{"formula": "Li3AgH", "sg": "Pm-3m", "xc": "r2SCAN meta-GGA", "calculated band-gap energy [eV]": 0.00}
{"formula": "Mg3Ni2AuH3", "sg": "Pmmm, #47", "xc": "DFT (PBE)", "calculated band-gap energy [eV]": 0.00}
{"formula": "SrCuAs", "sg": "P63/mmc", "xc": "r2SCAN, harmonic", "upper edge divided by lower edge of the lowest-frequency gap in the r2SCAN phonon spectrum (set to 1 without a gap)": 1.04, "maximum phonon frequency (r2SCAN) [cm-1]": 217, "r2SCAN frequency of the lowest optical mode at Γ (negative values denote imaginary frequencies) [cm-1]": 80, "r2SCAN Sr-projected mean phonon frequency ⟨ω⟩ [cm-1]": 115, "r2SCAN rms vibrational amplitude of Sr per Cartesian direction at 298 K [Å]": 0.09, "r2SCAN rms vibrational amplitude of Sr per Cartesian direction at 0 K [Å]": 0.0425}
{"formula": "Cs2(NO2)Cl", "sg": "Amm2, #38", "xc": "HSE06+D3", "calculated band-gap energy [eV]": 4.33}
{"formula": "Ca2GaGeN2", "sg": "P4mm", "xc": "r2SCAN+rVV10", "α_sol (flat surface) [%]": 46, "luminous transmittance T_lum at a film thickness of 20 nm [%]": 47}
{"formula": "yttrium metaborate", "sg": "C2/c, #15", "xc": "r2SCAN meta-GGA", "ε∞": 3.14}
{"formula": "Nb2ReAu2", "sg": "I4/mmm, #139", "xc": "DFT (PBEsol)", "mean atomic volume [Å³/atom]": 16.5}
{"formula": "CsNa2BP2", "sg": "I4/mmm", "xc": "rev-vdW-DF2", "formation enthalpy [eV per atom]": -0.43}
{"formula": "Cd3CrSe4", "sg": "P-42m, #111", "xc": "r2SCAN meta-GGA", "remark": "the magnetic order is undecided", "site magnetic moment (max.) [μ_B]": 3.46, "μ_0M_s [T]": 0.00, "abs(P(EF)) [%]": 0.0, "energy gain of the FM state over the most stable alternative spin configuration [meV per magnetic atom]": -0.6}
{"formula": "neodymium disilicate", "sg": "P21/c, #14", "xc": "r2SCAN meta-GGA", "remark": "4f moments left out", "net spin moment [μB per atom]": 0.00}
{"formula": "PbGaI5", "sg": "I-4, #82", "xc": "r2SCAN+rVV10", "maximum eigenvalue of the hole effective-mass tensor [m₀]": 5.95, "vertical energy spacing from the valence band edge to the next band below [eV]": 0.45, "closest approach in energy of the next band to the lowest conduction band in the vicinity of the CBM [eV]": 0.42, "minimum VB1–VB2 splitting over states near the VBM [eV]": 0.36, "limited density-of-states mass mde for electrons [m₀]": 5.29}
{"formula": "KLi2As", "sg": "Pmmn", "xc": "r2SCAN+rVV10", "formation enthalpy [eV per atom]": -0.71}
{"formula": "CdAu2O4", "sg": "I41/a, #88", "case": "temperature: 300", "xc": "r2SCAN meta-GGA", "proportion of heat-carrying phonon scattering due to four-phonon interactions in an r2SCAN BTE calculation at 300 K [%]": 12, "thermal-conductivity-weighted median phonon mean free path at 300 K from r2SCAN BTE calculations [nm]": 34.3}
{"formula": "La2Cu2Pb", "sg": "P4/mbm, #127", "xc": "r2SCAN meta-GGA", "volumetric mass density [g/cm³]": 8.22, "cohesive energy (E_coh) [eV per atom]": 4.09, "DOS at the Fermi level [per eV per atom]": 0.55}
{"formula": "MgNiZnSi", "sg": "P63mc, #186", "xc": "r2SCAN meta-GGA", "volumetric mass density [g/cm³]": 5.19, "E_compound − E_competing phases [meV per atom]": 50, "cohesive energy (E_coh) [eV per atom]": 3.42, "DOS at the Fermi level [per eV per atom]": 0.38}
{"formula": "BaSn4O2(BO3)2", "sg": "P-1", "xc": "r2SCAN meta-GGA", "volumetric mass density [g/cm³]": 4.39, "cohesive energy (E_coh) [eV per atom]": 5.40}
{"formula": "calcium thiocyanate", "sg": "C2/m, #12", "xc": "r2SCAN, of the electrons alone, at long wavelengths", "optical anisotropy Δn": 0.562, "n": 1.878}
{"formula": "Cs2SiSb2", "sg": "Ibam, #72", "xc": "r2SCAN, of the electrons alone, at long wavelengths", "optical anisotropy Δn": 0.692, "n": 2.519}
{"formula": "Pd3ZnPbS2", "sg": "R-3m, #166", "xc": "DFT (PBEsol)", "volumetric mass density [g/cm³]": 8.38, "DOS at the Fermi level [per eV per atom]": 0.27}
{"formula": "RhNb3Se6", "sg": "P6322", "xc": "r2SCAN meta-GGA", "volumetric mass density [g/cm³]": 7.13, "E_compound − E_competing phases [meV per atom]": 26, "cohesive energy (E_coh) [eV per atom]": 4.91, "DOS at the Fermi level [per eV per atom]": 0.45}
{"formula": "GaPSe3", "sg": "R-3, #148", "xc": "a calculation of effective masses (r2SCAN on HSE06+D3's structure, without spin-orbit coupling)", "smallest principal effective mass of holes [m₀]": 0.53, "maximum eigenvalue of the hole effective-mass tensor [m₀]": 4.53, "vertical energy spacing from the valence band edge to the next band below [eV]": 0.50, "closest approach in energy of the next band to the lowest conduction band in the vicinity of the CBM [eV]": 0.06, "minimum VB1–VB2 splitting over states near the VBM [eV]": 0.36, "energy of the lowest opposite-spin conduction state above the conduction band minimum [eV]": 0.00}
{"formula": "CsCl-type rhodium aluminide", "xc": "r2SCAN meta-GGA", "mean atomic volume [Å³/atom]": 13.2}
{"formula": "SiSb", "sg": "P4/nmm, #129", "case": "wavelength: 633, thickness: 10", "xc": "PBEsol, from the optical spectrum", "intraband plasma energy ħω_p [eV]": 8.98}
{"formula": "NbSbO4", "sg": "Cc, #9", "xc": "HSE06 hybrid DFT", "calculated band-gap energy [eV]": 3.55, "expt.": "NbSbO4 (Pna21): band gap 3.1 eV (powder)"}